DFT results

crystal; symmetry; case; method; remark; shortest distance from Cl to the nearest Cl [Å]; shortest distance from Cl to the nearest W [Å]; shortest distance from W to the nearest W [Å]
W; Im-3m; randomly placed Cl atoms on W sites, 6.0 per 100 lattice sites; DFT (PBEsol); many defects may have changed form on relaxing; 2.53; 2.30; 2.59